We ran DFT (r2SCAN) on zinc and titanium co-doped GaN, hexagonal BN-like polymorph with planarity enforced, 16.7% and 16.7% of cation sites respectively (Ga32Zn8Ti8N48 SQS supercell, one configuration, coherent with wurtzite (0001) at -2% biaxial strain) (remark: not checked against measurements) and found that its lattice parameter a is 3.152 Å and its lattice parameter c is 5.275 Å.
We ran r2SCAN molecular dynamics on the recoil ejection of InF from the surface of fluorinated bixbyite-phase In2O3 (111) surface with 3.4 bridging F per nm² (12.94 eV recoil along the outward surface normal applied to InF as a unit, bridging ligands included, 3 In-O, 2 In-F and 2 F-In surface bonds, In 1.50 Å beneath the topmost atom, 1.78 nm² supercell, T = 0 K, single MD trajectory) and found that its InF3 desorption angle, measured from the normal as it comes clear is 29 °, its surface-parallel component of the InF3 translational energy at escape is 0.13 eV, its rotation-vibration kinetic energy of the InF3 fragment as it breaks free of the surface is 0.96 eV, its slab kinetic energy at the moment of InF3 escape is 1.61 eV and its greatest atomic displacement in the substrate at the instant the recoiling InF3 escapes is 1.40 Å.
We ran HSE06 ΔSCF on r2SCAN+rVV10 geometries on a C atom (bonded to 3 H and O; one of 4 alike) of intact adsorbed Ti(OMe)4 on Si(100)-(2×1), with one OH and one H on each dimer, and every OH on the same side of the row (coverage 0.85 per nm²) (remark: not checked against measurements; the surface is metastable, as it has a lower form; at best metastable, as a reacted form is lower) and found that its core-level C 1s binding-energy shift (relative to C bonded to 3 H and O in gaseous Ti(OMe)4) is -0.89 eV.
We ran rev-vdW-DF2 with spin-orbit coupling on 6L MoS2 stacked AbA CaC AbA CaC AbA BcB (sites labeled bottom to top, uppercase for anions and lowercase for cations) (remark: not checked against measurements) and found that its fraction of the CBM state localized on layer 5 from the bottom is 13 % and its fraction of the CBM state localized on layer 6 from the bottom is 3 %.
When Be on Ga's site next to Si on Ga's site in β-Ga2O3 (C2/m) (charge 0, at a 4-fold site of Ga, C1 symmetry, local vibrational mode: the 2nd highest of 4) is calculated with DFT (r2SCAN), the modal KE fraction (O neighbour, 1.65 Å from defect Si) is 0.37, the proportion of the vibrational mode's kinetic energy localised on the silicon of the defect is 0.34, the modal KE fraction (O neighbour, 1.67 Å from defect Si) is 0.10 and the modal KE fraction (O neighbour, 1.64 Å from defect Si) is 0.03.
When an In atom (with a share of the trapped electrons; neighbours O at 2.12, 2.14, 2.20 and 2.25 Å; H at 1.80 Å; nearest metal In at 3.10 Å; 1.8 Å from the defect) at an O vacancy with one H 2.6 Å away (charge -1; as H on metal; the missing O was bonded to 2 In and 1 Ga; the metals nearest to the vacant site are Ga at 1.6 Å, In at 1.9 Å, In at 2.0 Å, Ga at 3.6 Å and In at 3.7 Å) in amorphous In-Ga-O with In:Ga = 1:1 is calculated with LAK ΔSCF on r2SCAN geometries (remark: not checked against measurements; a learned potential made the glass; metals trap two of the electrons, and in HSE06 such forms are almost never as stable as charge +1; without the cell's charged background, about 0.2 eV higher per unit of positive charge), the indium 3d core-level binding energy minus its mean value in the film without defects is -0.59 eV.
When Te on the Sb site (Te_{Sb}) in zinc-blende GaSb (most stable configuration of each charge state) is calculated with hybrid DFT (HSE06) (remark: not checked against measurements), the ΔE^f (q = +1, E_F = E_v, hydrostatic, ΔV/V_0 = -1.5%) is 31 meV, the ΔE^f (q = +1, E_F = E_v, hydrostatic, ΔV/V_0 = +1.5%) is -30 meV, the formation energy at -2% (001) biaxial strain relative to the unstrained crystal, charge state +1, Fermi level at the valence band maximum is 127 meV, the formation energy at +2% (001) biaxial strain relative to the unstrained crystal, charge state +1, Fermi level at the valence band maximum is 92 meV, the formation energy relative to the unstrained crystal at -1% strain under [110] uniaxial stress, charge +1, Fermi energy at the valence band edge is 72 meV and the formation energy relative to the unstrained crystal at +1% strain under [110] uniaxial stress, charge +1, Fermi energy at the valence band edge is 22 meV.
We ran rev-vdW-DF2 on an ordered monolayer of the carboxylic acid C9H18O2 (R-COOH → RCOO* + ½ H2, R = octyl) on bare NiAl(110) (4.33 molecules per nm², 1 per cell) (remark: this kind of calculation missed its lab check; such changes were mostly too negative) and found that its coating-induced work function change is -1.82 eV.
When the reaction Ir(cod)(Cp)* + O* → Ir(cyclo[CCH2CH2CHCHCH2CH2CH])(Cp)* + OH* on Ir(211) precovered with 7.7 O per nm² (1.82 nm² cell, cod: 1,5-cyclooctadiene) is calculated with harmonic transition-state theory on optB88-vdW//rev-vdW-DF2 (remark: the same calculation in rev-vdW-DF2 missed its lab check on clean surfaces' barriers; may be too fast, as any rise to the separated fragments isn't counted), the log10 k_fwd (s⁻¹ per site, unit coverages) at 200 °C is 4.0, the log10 k_fwd (s⁻¹ per site, unit coverages) at 300 °C is 5.7 and the log10 k_fwd (s⁻¹ per site, unit coverages) at 400 °C is 6.8.
When the aqueous cleavage of the Ge-O bond of GeF3-OSi(OH)3 (a cluster model of a silicate of Ge) by H3PO4 (3 further explicit waters, etchant at 1 mol/L, associative path) is calculated with ωB97M-V/C-PCM//B3LYP-D4 (remark: this method missed its lab check), the Gibbs free energy of the fourth intermediate (adduct) relative to the separated reactants at 25 °C is -36.2 kJ/mol, the G(fifth intermediate, adduct) − G(separated reactants) at 25 °C is -37.6 kJ/mol, the relative free energy of TS6 (Ge-O scission, 25 °C, isolated reactants = 0) is 5.5 kJ/mol and the product-complex free energy at 25 °C, referenced to the free reactants is -9.9 kJ/mol.
When a Sc–vacancy defect pair (Sc_{Si}–V_{C}) in 4H-SiC (#186) (4H polytype, charge 0, spin 1/2, on the hexagonal site of C and the quasi-cubic site of Si, about Cs symmetry, nucleus: Sc with 4 C at 2.13 to 2.91 Å, part of the defect, 2.84 Å from the atom with the most spin) is calculated with hybrid DFT (HSE06), the local spin population from Voronoi analysis is 0.156 electrons, the s-orbital spin population in the atom's PAW sphere is 0.003 electrons, the p contribution to the site's PAW-sphere spin magnetisation is 0.013 electrons and the integrated d spin density inside the atomic PAW sphere is 0.099 electrons.
We ran HISS on an O vacancy near the SiO2/polar-Al0.25Ga0.75N interfaces (amorphous SiO2 on Al0.25Ga0.75N(0001) (metal polarity), interface 1, 1.0 Å into the SiO2) (remark: one site in one model; the same calculation in HSE06 missed its lab check) and found that its (0/-2) charge transition level above the VBM of Al0.25Ga0.75N is 4.47 eV.
We ran DFT (r2SCAN) on a freestanding 0.66-nm-thick (101)-oriented thin film of tetragonal Al3Ru2 (#139) (11 atomic planes, both surfaces truncated at the Al plane 0.58 Å above the next Al plane) and found that its g(E_F), electronic density of states per atom at the Fermi level is 0.300 states/(eV atom).
When Si on the P site (Si_{P}) in zinc-blende GaP (charge 0, spin 1/2, about Cs symmetry, nucleus: Si with 4 Ga at 2.36 to 2.45 Å, part of the defect and with the most spin) is calculated with PBEsol on HSE06 geometries (remark: probably depends on the cell's size; sensitive to the k-mesh), the local spin population from Voronoi analysis is 0.126 electrons.
When the SiF3-CH2NH2 cluster (modelling a low-k film, as deposited or after a plasma) undergoing Si-C bond cleavage by F⁻ in water (3 extra explicit H2O, [etchant] = 1 M, associative pathway) is calculated with B3LYP-D4/C-PCM (remark: this method missed its lab check), the ΔG at 25 °C from the lower to the upper of the two points defining the ωB97M-V barrier is 137.4 kJ/mol.
When the gas-phase abstraction Ru(acac)3 + OH → Ru(CH3C(O)CHC(CH2)O)(acac)2 + H2O (acac: acetylacetonate) is calculated with PBE0-D3(BJ)//ωB97X-D3(BJ) (remark: the same calculation in ωB97M-V missed its lab check on activation energies), the enthalpy of activation at 298 K (triplet pathway, from separated reactants) is -27.7 kJ/mol.
We ran HISS on a regular As-As bond with added Cl near the interface of Al2O3 on As-terminated In0.5Ga0.5As(001) (1.2 Å deep in In0.5Ga0.5As, interface 1, top As-terminated In0.5Ga0.5As(001)/Al2O3 interface) (remark: one site in one model; shallow levels aren't counted; the passivant doesn't stay bonded at the defect; includes a wider rearrangement of the stack) and found that its stable charge state at the VBM of In0.5Ga0.5As is 0.00 e and its stable defect charge state at E_F = E_C of In0.5Ga0.5As is -1 e.
We ran RPBE//r2SCAN+rVV10 on the etch step (*O)SiF3 + FNO(g) → *ONO + SiF4(g) (FNO breaking the last Si-O back bond; once the site has reacted with 2 HF) on noncrystalline SiO2 surface with 4.1 OH per 100 Å² (reacting Si initially has nearest neighbors F at 1.56, 1.57 and 1.57 Å and O at 1.60 Å and loses its bond to the one at 1.60 Å, 1.45 nm² cell) (remark: r2SCAN+rVV10 missed its lab check on barriers; a lower path may exist; one patch of a glass that a learned potential made; one site of one small amorphous model; the surface is metastable, as it has a lower form) and found that its activation energy from the adsorbed state is 0.52 eV, its barrier height relative to the separated reactants is 0.53 eV and its ΔE‡_rev (adsorbed products → TS) is 0.22 eV.
When a Ga–Ti defect pair (Ga_{Al}–Ti_{Al}) in wurtzite AlN (#186) (charge 0, spin 1/2, about C1 symmetry, nucleus: Ga with 4 N at 1.93 to 1.96 Å, part of the defect, 3.19 Å from the atom with the most spin) is calculated with DD-PBE0 on HSE06 geometries, the local spin population from Voronoi analysis is 0.008 electrons.
When a Zn atom (bonded to 5 O; 2.54 Å from the defect) at interstitial H (charge -1; as a hydroxyl; nearest metals Zn at 2.3 Å, Zn at 2.4 Å, Zn at 2.5 Å, Zn at 2.6 Å and In at 2.8 Å) in amorphous In-Ga-Zn oxide (In:Ga:Zn = 2:1:3) is calculated with HSE06 on r2SCAN geometries (remark: such values missed their lab check; a learned potential made the glass; metals trap two of the electrons, and in HSE06 such forms are almost never as stable as charge +1; includes a lasting rearrangement of the glass), the ⁶⁷Zn NMR quadrupolar coupling parameter C_Q is 26.2 MHz.
When a C–La defect pair (C_{O}–La_{Hf}) in baddeleyite-type HfO2 (charge +2, spin 1/2, on the O site with 3 Hf at a mean 2.08 Å, about C1 symmetry, nucleus: Hf with 7 O at 2.04 to 2.26 Å and 1 C at 2.47 Å, 2.47 Å from the atom with the most spin) is calculated with PBEsol on HSE06 geometries (remark: the isotropic part lacks core polarization), the ¹⁷⁷Hf isotropic hyperfine parameter a_iso is -2.76 MHz and the ¹⁷⁷Hf anisotropic hyperfine parameter b (A∥ = a + 2b) is 1.90 MHz.
When BF3 on the (111) face of fluorinated bixbyite Y2O3 with 3.1 bridging F/nm² (non-dissociative adsorption, θ = 0.52 nm⁻²) is calculated with HSE06-D3//r2SCAN+rVV10 (remark: not checked against measurements), the adsorption energy (negative if bound) is -2.77 eV.
When anatase TiO2 (I41/amd) with a 3.12% Cl fraction on the O sublattice (1.8×10²¹ cm⁻³) (neutral-dopant supercell, cell held at the pristine r2SCAN lattice, mirror-only site symmetry, spin-orbit coupling omitted) is calculated with DFT (r2SCAN) (remark: the same calculation in HSE06 missed its lab check), the electron optical mass (pristine host, rigid-band model, same carrier concentration) is 1.11 m_e and the unscreened plasma frequency ħω_p (rigid-band model of the undoped host, same electron density) is 1.51 eV.
We ran r2SCAN with semicore states on an O atom (bonded to 2 Ga and 1 Zn at 1.85 to 1.97 Å) in amorphous oxide with a metal composition of In:Ga:Zn = 1:2:1 (sample 6, generated by quenching, no defect introduced) (remark: such values missed their lab check; a learned potential made the glass) and found that its C_Q (e²qQ/h) of ¹⁷O is 5.52 MHz.
We ran hybrid DFT (HSE06) on an As vacancy near the interface of HfO2 on Ga-terminated GaAs(001) (4.7 Å into the GaAs from interface 1, the upper cation-terminated (001) face of GaAs against HfO2, at a site bonded to 4 Ga, Fermi level at the VBM of GaAs, against grey As) (remark: one site in one model; the defect moves or rebonds away from this site; not converged with the cell's size; not checked against measurements) and found that its E_form(q = -2) is 5.58 eV.
We ran r2SCAN+rVV10 on the band of the bend of OH bonded to Ga and In (the higher in wavenumber of 2 such; one mode per cell) at the reacting site before the step O-H* + Si(OEt)4 → O-Si(OEt)3* + EtOH on amorphous InGaZnO4 surface carrying 6.9 × 10¹⁴ OH/cm² (A_cell = 1.2 nm²) (remark: such values missed their lab check in r2SCAN+rVV10; one small patch, and a learned potential made the glass) and found that its harmonic vibrational frequency is 947 cm-1 and its harmonic wavenumber after deuteration (H → D) is 714 cm-1.
When the reaction Zr-O + H2S → Zr-SH + H-O of one molecule with one Zr-O bond in ZrO2 glass (minimum encountered when sampling such bonds) is calculated with r2SCAN on r2SCAN+rVV10 geometries (remark: barely checked against measurements; a learned potential made the glass; probably about 0.2 eV too low, to judge by coupled cluster on molecules; the search is unsure in glasses with a metal; the molecule may have easier ways to react; the attacked bond doesn't fully break), the TS energy (relative to the isolated molecule and bare glass) is 1.50 eV.
When a vacancy–vacancy defect pair (V_{O}–V_{O}) in θ-Al2O3 (charge -1, spin 1/2, on the O site with 3 Al at a mean 1.83 Å and the O site with 3 Al at a mean 1.79 Å, about C1 symmetry, nucleus: O with 4 Al at 1.84 to 2.00 Å, 4.42 Å from the atom with the most spin) is calculated with hybrid DFT (HSE06), the ¹⁷O isotropic hyperfine coupling constant is -42.8 MHz, the ¹⁷O dipolar hyperfine coupling T (A∥ = a_iso + 2T) is -3.35 MHz, the e²qQ/h for ¹⁷O is -0.55 MHz, the nuclear quadrupole coupling asymmetry η is 0.19, the local spin population from Voronoi analysis is 0.028 electrons and the s-orbital spin population in the atom's PAW sphere is 0.005 electrons.
When the reaction CCHCHCHCHC* → CCHCHCCHC* + H* on Mo/Si-terminated tetragonal MoSi2(110) is calculated with harmonic transition-state theory on rev-vdW-DF2 (remark: this method missed its lab check on barriers; the barrier may be too low, as DFT didn't follow the whole path), the log10 of the forward rate constant in s⁻¹ at 200 °C is 4.4, the log10 of the forward rate constant in s⁻¹ at 300 °C is 5.9, the log10 of the forward rate constant in s⁻¹ at 400 °C is 7.0 and the log10 of the backward rate constant in site⁻¹ s⁻¹ at 300 °C and unit coverages is 5.5.
We ran harmonic transition-state theory on r2SCAN+rVV10//rev-vdW-DF2 on the reaction Ni(tmeda)Cl2* → Ni(CH3N(CH3)CH2CHN(CH3)CH3)Cl2* + H* on Ni(111) (tmeda: tetramethylethylenediamine) (remark: the same calculation in rev-vdW-DF2 missed its lab check on barriers; may be bound too weakly, as this method favours another spin; the barrier may be far too high, as the path may not begin at the reactant's lowest pose; it probably has a faster way to split; only an estimate, as no saddle converged) and found that its log10 of the forward rate constant in s⁻¹ at 200 °C is -1.4, its log10 of the forward rate constant in s⁻¹ at 300 °C is 1.0, its log10 of the forward rate constant in s⁻¹ at 400 °C is 2.7, its log10 of the backward rate constant in site⁻¹ s⁻¹ at 300 °C and unit coverages is -5.5 and its log10 of the reactive sticking coefficient at 300 °C is 0.0.
We ran r2SCAN-D4//ωB97X-D3(BJ) on the gas-phase protolysis RuF5 + CH3OH → Ru(CH3O)F4 + HF (remark: the same calculation in ωB97M-V missed its lab check on activation energies; the saddle lies below the separated products) and found that its Δ‡H at 298 K (quartet path, vs. separated reactants) is -102.6 kJ/mol.
We ran PBEsol on HSE06 geometries on interstitial O (charge +2; 1.8 Å into the amorphous HfO2 from the interface; nearest its centre are O at 0.0 Å, Hf at 2.1 Å and Hf at 2.2 Å) in a stack of amorphous HfO2 on an amorphous SiO2 substrate (remark: atoms' shifts narrowly missed their lab check; one small model of the interface; includes a wider rearrangement of the stack; atoms move off their sites) and found that its initial-state Hf 4f binding energy shift due to the defect, for a single atom 2.1 Å from the defect centre is 0.69 eV, its initial-state Hf 4f binding energy shift due to the defect, for a single atom 2.2 Å from the defect centre is 0.55 eV, its initial-state Hf 4f binding energy shift due to the defect, for a single atom 2.3 Å from the defect centre is 0.56 eV, its initial-state Hf 4f binding energy shift due to the defect, for a single atom 2.4 Å from the defect centre is 0.58 eV, its initial-state O 1s binding energy shift due to the defect, for a single atom 2.5 Å from the defect centre is 0.67 eV and its initial-state O 1s binding energy shift due to the defect, for a single atom 2.7 Å from the defect centre is 0.51 eV.